InGaZnO$_4$ with an amorphous structure, O atom (bonded to 3 In; 3.03 Å from the defect) at an O vacancy holding one H (charge -1; as H on metal; the missing O was bonded to 3 In and 1 Ga; nearest metals In at 2.1 Å, In at 2.3 Å, Ga at 2.4 Å, In at 2.6 Å and Ga at 3.7 Å); DFT (r2SCAN) (remark: such values missed their lab check; a learned potential made the glass; metals trap two of the electrons, and in HSE06 such forms are almost never as stable as charge +1); ¹⁷O quadrupole coupling constant (C_Q): 4.38 MHz; η$_Q$: 0.60